Computed values

[PET-OMAD-S (machine-learned potential)] Ge2SiN4 (space group Cc, monoclinic), +3.6% shear, axes [100] and [010]: energy relative to the unstrained cell = 7.064 meV/atom, shear stress = 5.750 GPa